DFT results

Within r2SCAN+rVV10, a surface F atom (bonded to Al, and to Si of the adsorbate; level with the adsorbate-free surface's top heavy atom) beside reacted SiCl4 (split into Cl3Si (on F) and Cl (on Al)) on AlN(0001), with three F for every four top Al atoms (coverage 1.00 per nm²) (remark: the slab has an unscreened polarization field; other products may be lower) is found to have a d(F–Al) of 1.90 Å and a distance from surface F to the bonded Si atom of the adsorbate of 1.66 Å.
the reaction Al(CH3)3* → Al(CH3)2* + CH3* on Al-terminated θ-CuAl2(001) precovered with 2.2 hfac per nm² (1.83 nm² cell, hfac: hexafluoroacetylacetonate) was studied in RPBE//rev-vdW-DF2 (remark: the surface itself rearranges; counts from the reactant's rearranged layer; the search may have missed a lower arrangement of the layer; it binds differently on the clean surface; the clean surface's cell may differ in width), where its ΔETS relative to the clean surface (gas-phase reference for both) equals 1.42 eV.
A C_Zn center in B4 zinc(II) oxide (net charge +2, off-centre C in the optimised geometry) was studied in DFT-PBEsol (remark: rough, as an atom is too loosely held to be harmonic), where its on-site force constant of C along the softest direction equals 17.6 eV/Å², its middle eigenvalue of the on-site force-constant matrix of C equals 57.7 eV/Å² and its on-site spring constant k_max of carbon in the direction of greatest stiffness equals 59.3 eV/Å².
vacancy-compensated Y-doped Pca2₁ HfO₂, Y on 6.25% of cation sites and vacancies on 1.56% of O sites (fully relaxed, one Hf₃₀Y₂O₆₃ SQS, uniform switching through the tetragonal P4_2/nmc structure) was studied in DFT (LDA) (remark: the tetragonal structure is distorted), where its c-axis spontaneous polarization, half the polarization change on switching equals 51.7 μC cm⁻².
An H atom (of a hydroxyl; nearest O at 0.963 and 2.54 Å; its O has In at 2.12 Å (which has 6 O), In at 2.13 Å (6 O)) at interstitial H (charge +1; as a hydroxyl; nearest metals In at 2.6 Å, In at 2.7 Å, Ga at 3.0 Å, Ga at 3.0 Å and Zn at 3.4 Å) in amorphous InGaZnO4 was studied in DFT-r2SCAN (remark: such values missed their lab check, which had only other elements; a learned potential made the glass), where its quadrupolar coupling C_Q(²H) equals 0.311 MHz and its EFG asymmetry parameter η equals 0.07.
Within HSE06 ΔSCF on r2SCAN geometries, the N_O–v_O complex in monoclinic zirconium dioxide (space group P2₁/c) (charge -1, on the O site with 4 Zr at 2.15 to 2.27 Å, atom: Zr with 5 O at 2.08 to 2.25 Å and 1 N at 2.14 Å, 2.1 Å from the defect) (remark: such values missed their lab check, which had only other elements) is found to have a Zr 3d binding energy shift with respect to the pristine bulk of -1.48 eV.
Within PBEsol on rescaled r2SCAN geometries, cleavage along a (0001) plane decorated with C interstitials in ruthenium metal (Ru) (space group P6₃/mmc) (3.95 C atoms/nm² (1 per 4 primitive surface cells), charge-neutral supercell, cleaved between atomic layers 2.13 Å apart) (remark: not checked against measurements) is found to have a change in relaxed cleavage energy per carbon atom (energy of segregation from the crystal to the cleaved surface, negative means embrittlement) of -1.57 eV, a relative change in relaxed work of separation with respect to the pure crystal of -16.3 % and an ideal work of separation to form two relaxed surfaces of 5.12 J/m2.
interstitial O near the a-SiO₂/a-InGaZnO₄ interface (model 2) (in a-InGaZnO₄, 1.1 Å from interface 2, bonded to 2 In + 1 Zn for q = +2 and 2 In + 1 Zn for q = -2) was studied in HISS (remark: one site in one model; the defect moves or rebonds away from this site; the same calculation in HSE06 missed its lab check), where its (+1/0) charge transition level above the a-InGaZnO₄ VBM equals 1.67 eV.
a single HCl molecule on a suspended graphene membrane with a nanopore left by one missing six-membered ring and 6 oxygen atoms replacing the rim carbons (at the transition state for permeation) was studied in r2SCAN+rVV10, where its vertical distance from the center of mass (COM) to the sheet's midplane equals 0.00 Å, its lateral center-of-mass offset from the defect center equals 0.09 Å, its acute angle between the line from the molecule's Cl to its H and the sheet's normal equals 90 degrees, its net charge of the molecule from Bader analysis equals -0.01 e, its shortest H(molecule)–O(sheet) distance equals 1.70 Å and its shortest Cl(molecule)–O(sheet) distance equals 2.72 Å.
Within DFT-r2SCAN, the D023 Al3Zr(114) / 4 atomic planes of hcp Ru(0001) / D023 Al3Zr(114) junction (stack read upward, surface meshes matched 2:18:2 by count, imposed strain up to 3%, close-packed rows and the two electrodes each aligned) (remark: an idealized interface; a lower structure may exist) is found to have an interlayer spacing (between the lower Al3Zr and the Ru) of 2.17 Å, an Al–Ru distance of closest approach between the Ru interlayer and the Al₃Zr beneath it of 2.52 Å and a Zr–Ru distance of closest approach between the Ru interlayer and the Al₃Zr beneath it of 2.69 Å.
a freestanding HfO₂ membrane with (111) faces and 3 cation layers, derived from the monoclinic P21/c polymorph (exchange of one O for 2 F on both faces, 4 per face per 49 Å² cell) was studied in PBEsol on r2SCAN+rVV10 geometries (remark: not checked against measurements), where its surface energy γ (mean of both faces, relative to the crystal and free HF and H2O at 0 K) equals -0.64 J/m2, its energy above the monoclinic bulk (space group P21/c), with HF and H₂O referenced to the free molecules at 0 K equals -321.9 meV per cation, its total-energy change per oxygen atom of the bare film replaced by 2 F, with uptake of HF and release of H₂O (exothermic if negative) equals -1.532 eV and its unsigned vacuum potential jump ΔV_vac between opposite faces equals 0.00 eV.
An O atom (bonded to 4 Zn; 2.66 Å from the defect) at an O vacancy holding two H (charge 0; as two H on metals; the missing O was bonded to 2 Ga and 1 Zn; nearest metals Zn at 1.9 Å, Ga at 1.9 Å, Ga at 2.1 Å, Ga at 3.0 Å and Ga at 3.1 Å) in amorphous In-Ga-Zn-O (In:Ga:Zn = 1:1:4) was studied in DFT-r2SCAN (remark: not checked against measurements; a learned potential made the glass; includes a lasting rearrangement of the glass; with the core hole its sign may differ), where its initial-state O 1s binding energy relative to the average for oxygen in the defect-free film equals -0.07 eV and its O 1s binding energy shift in the initial-state approximation, relative to the same atom without the defect equals -0.20 eV.
Within ωB97M-V without VV10//ωB97X-D3(BJ), gaseous RhCp(CO)(CNMe) (name: carbonyl(cyclopentadienyl)(methyl isocyanide)rhodium) (remark: not checked against measurements) is found to have an α_iso (static, electronic) of 20.9 Å³.
TaCl₅ adsorbed on Mo(110)-(2×1)-O with 0.5 ML O in threefold hollows (molecular adsorption, coverage 0.89 nm⁻²) was studied in r2SCAN+rVV10 (remark: at best metastable, as a reacted form is lower in r2SCAN+rVV10), where its adsorbate net charge from Bader analysis equals -0.11 e and its work function change upon adsorption equals -0.12 eV.
Within DFT-PBEsol, vacancy-compensated Mg-doped Pca2₁ ZrO₂, Mg on 3.12% of cation sites and vacancies on 1.56% of O sites ((111) film, -1% biaxial strain, Zr₃₁MgO₆₃ SQS cell, single domain, axis 1 = long axis, axis 3 ∥ P (fluorite reference)) (remark: not checked against measurements) is found to have an elastic stiffness constant C11 of 370 GPa, an elastic stiffness constant C22 of 370 GPa, an elastic stiffness constant C33 of 363 GPa, an elastic stiffness constant C23 of 128 GPa, an elastic stiffness constant C13 of 119 GPa and an elastic stiffness constant C12 of 151 GPa.
PdCa₃ (space group Pnma) (DFT-r2SCAN optimised structure, c0 < a0 < b0) was studied in LAK + Boltzmann transport with a constant mean free path (remark: not checked against measurements), where its transverse Lorentz-force magnetoresistance Δρ/ρ (mean over three axes, B × MFP = 100 T nm) equals 6.2 %, its transverse Lorentz-force magnetoresistance Δρ/ρ (mean over three axes, B × MFP = 1000 T nm) equals 130 %, its longitudinal Lorentz-force magnetoresistance Δρ/ρ0 (three-axis mean, B × mean free path = 100 T nm) equals 3.2 % and its longitudinal Lorentz-force magnetoresistance Δρ/ρ0 (three-axis mean, B × mean free path = 1000 T nm) equals 46 %.
Within ωB97M(2)//PBE0-D3(BJ), the gas-phase reaction WCl5(PMe3) → WCl5 + PMe3 (remark: this method missed its lab check; spin-orbit coupling is treated only roughly) is found to have a reaction enthalpy for bond cleavage at 298 K of 151.1 kJ mol⁻¹.
A surface Ir atom (bonded to 9 Ir, and to C and Al of the adsorbate; 0.2 Å above the adsorbate-free surface's top heavy atom; one of 2 alike) beside intact adsorbed AlEt3 on bare Ir(111) (coverage 0.98 per nm²) was studied in RPBE ΔSCF on r2SCAN+rVV10 geometries (remark: its lab check passed, but had no case like this; partly dissociated, with a bond stretched by over 18%), where its binding energy of the Ir 4f7/2 photoemission line (zero at the Fermi level, calibrated using one measured line) equals 60.57 eV and its Ir 4f7/2 binding energy shift relative to the substrate peak equals -0.24 eV.
a free-standing (11-20) film of 4 cation layers cut from hexagonal (P-3m1) La2O3 (orientation given in the axes of a 3.9 × 3.9 × 6.1 Å cell, both faces clean) was studied in r2SCAN+rVV10 (remark: not checked against measurements), where its σ_surf along the 6.08 Å cell vector (tension-positive convention) equals -0.39 N/m, its surface stress component perpendicular to the 6.08 Å axis (positive in tension) equals 1.33 N/m and its magnitude of the surface shear stress along the 6.08 Å cell edge equals 0.98 N/m.
Within DD-RSH-CAM, interstitial Cl in FeSi-type RuSi (space group P213) (remark: a lower state may be missing; this method missed its lab check) is found to have a highest stable charge state of 1 e and a lowest charge state that is stable of 0.00 e.
Within B2GP-PLYP-D3(BJ)//ωB97X-D3(BJ), the gas-phase ion-pair formation e⁻ + GaHBr → GaH⁺ + Br⁻ + e⁻ (remark: not checked against measurements) is found to have a minimum energy thermochemically required for the reaction at 0 K of 7.52 eV.
Within DFT-r2SCAN, polar orthorhombic (Pca21) ZrO2 with Sc on 6.25% of the cation sites and compensating vacancies on 1.56% of the O sites (clamped to the polar phase's (111) plane at +3% biaxial strain, in its own lowest orientation, one quasi-random Zr30Sc2O63 cell) (remark: not checked against measurements; the polar phase is strongly distorted; the best-oriented polar phase is strongly distorted) is found to have an energy referenced to the polar Pca21 film of 0.0 meV per formula unit.
Within ωB97M-V/C-PCM//B3LYP-D4, the aqueous cleavage of the Si-Sn bond of SiH3-SnH3 (a cluster model of SiGeSn) by F⁻ (3 further explicit waters, etchant at 1 mol/L, associative path) (remark: this method missed its lab check; the change with temperature is unreliable) is found to have a common logarithm of the transition-state theory (TST) rate per bond per second in 1 molar etchant at 80 °C of 4.1.
the reaction CHOH* → CH* + OH* on Si-terminated IrSi(011) (axes b < a < c) was studied in optB88-vdW//rev-vdW-DF2 (remark: not checked against measurements), where its energy change of the surface reaction, each species adsorbed on its own equals -0.76 eV.